SrNiCuIn [R3m, no. 160] / r2SCAN / unsigned quadrupole coupling constant (QCC) of Ni 15.7 MHz / highest Ni NQR frequency 7.85 MHz / principal EFG component Vzz at the Cu site 6.56 ×10²¹ V/m² / EFG asymmetry parameter η at the Cu site 0.00 / unsigned quadrupole coupling constant (QCC) of Cu 34.9 MHz / highest Cu NQR frequency 17.5 MHz
MgV5O10 [P1, no. 1] / r2SCAN+U / pressure coefficient of the band gap dE_g/dP -19.3 meV/GPa / computed band gap volume deformation potential 2.69 eV / computed aV (lowest direct gap) 2.73 eV / d ln μ/d ln V of the magnetic moment μ 0.29 / K 140 GPa
Sr3LaB24 [Cmmm, no. 65] / r2SCAN / unscreened free-carrier plasma energy ħω_p 3.14 eV / lowest bare plasma energy over all polarisations 2.48 eV / lowest plasmon energy 1.16 eV / interband transition threshold 2.14 eV / width of the transparency window above the plasmon 0.98 eV / solar-weighted absorptance of an optically thick sample 68 %
La2CoPdN [P4/mmm] / r2SCAN / average La Bader charge 1.49 e / average Co Bader charge 0.01 e / average Pd Bader charge -1.39 e / average N Bader charge -1.61 e
HfTi2Sn [P4/mmm, no. 123] / r2SCAN / Hf-5d N(EF) per eV per Hf atom 1.20 / Ti-3d N(EF) per eV per Ti atom 1.03 / Sn-5s N(EF) per eV per Sn atom 0.008 / Sn-5p N(EF) per eV per Sn atom 0.17
La2MgPd2 [P4/mbm, no. 127] / r2SCAN / shortest Pd–Pd distance 2.92 angstrom / La–Pd nearest-neighbor distance 2.98 angstrom / Mg–Pd nearest-neighbor distance 3.09 angstrom
SrIn7Sn4 [P-1, no. 2] / r2SCAN / Sn 5p electron count per atom (filled states) 2.6 / centroid of the occupied Sn 5p PDOS (EF = 0) -2.78 eV
CaZn2Br6·6H2O [C2/m, no. 12] / r2SCAN+rVV10 / ΔEf -1.2 eV atom⁻¹
Ca2EuP2 [P-3m1, no. 164] / HSE06 / computed bandgap 1.2 eV
Ti2V3Al2 [C2/m, no. 12] / r2SCAN / computed bandgap 0.0 eV
LiCe3(PO4)4 [P1] / r2SCAN+U / principal EFG component Vzz at the Li site -0.075 ×10²¹ V/m² / EFG asymmetry parameter η at the Li site 0.37 / unsigned quadrupole coupling constant (QCC) of Li 0.073 MHz / highest Li NQR frequency 0.037 MHz
Pd4SnSb [C2/m, no. 12] / r2SCAN / ΔEf -0.4 eV atom⁻¹